## ZrC (100)/WSe2 monolayer
r²SCAN+rVV10 results
unrelaxed work of separation: 0.521 J/m²
spacing: 3.16 Å
work function of the contact: 4.10 eV
change of vacuum level on adding the sheet: -0.0323 eV

## ZrN (100)/arsenene monolayer
r²SCAN+rVV10 results
remark: the sheet didn't stay whole
unrelaxed work of separation: 1.42 J/m²
spacing: 2.91 Å
work function of the contact: 2.21 eV
change of vacuum level on adding the sheet: 1.63 eV

## Rh (111)/MoSSe monolayer (Se side down)
r²SCAN+rVV10 results
unrelaxed work of separation: 1.39 J/m²
spacing: 2.37 Å
work function of the contact: 5.23 eV
change of vacuum level on adding the sheet: 0.117 eV

## Ti (0001)/GeSe monolayer
r²SCAN+rVV10 results
remark: the sheet didn't stay whole
unrelaxed work of separation: 4.85 J/m²
spacing: 2.05 Å
work function of the contact: 4.59 eV
change of vacuum level on adding the sheet: 0.155 eV

## monolayer GaS on W(110)
r²SCAN+rVV10 results
unrelaxed work of separation: 1.15 J/m²
spacing: 2.38 Å
work function of the contact: 5.04 eV
change of vacuum level on adding the sheet: -0.781 eV

## monolayer MoSe2 on TaS2
r²SCAN+rVV10 results
unrelaxed work of separation: 0.367 J/m²
spacing: 3.16 Å
work function of the contact: 6.13 eV
change of vacuum level on adding the sheet: -0.546 eV

## Ag (110)/GaTe monolayer
r²SCAN+rVV10 results
unrelaxed work of separation: 0.627 J/m²
spacing: 2.61 Å
work function of the contact: 4.13 eV
change of vacuum level on adding the sheet: -0.208 eV

## ZrC (100)/GaSe monolayer
r²SCAN+rVV10 results
unrelaxed work of separation: 0.515 J/m²
spacing: 3.06 Å
work function of the contact: 3.99 eV
change of vacuum level on adding the sheet: -0.149 eV

## As (0001)/WS2 monolayer
r²SCAN+rVV10 results
unrelaxed work of separation: 0.264 J/m²
spacing: 3.40 Å
work function of the contact: 4.53 eV
change of vacuum level on adding the sheet: -0.0858 eV

## monolayer GaS on IrO2(110)
r²SCAN+rVV10 results
unrelaxed work of separation: 0.403 J/m²
spacing: 2.29 Å
work function of the contact: 5.98 eV
change of vacuum level on adding the sheet: -0.351 eV

## monolayer WS2 on Sb(01-12)
r²SCAN+rVV10 results
unrelaxed work of separation: 0.340 J/m²
spacing: 3.40 Å
work function of the contact: 4.15 eV
change of vacuum level on adding the sheet: 0.156 eV

## Pd (100)/HfSe2 monolayer
r²SCAN+rVV10 results
unrelaxed work of separation: 1.32 J/m²
spacing: 2.21 Å
work function of the contact: 5.19 eV
change of vacuum level on adding the sheet: -0.170 eV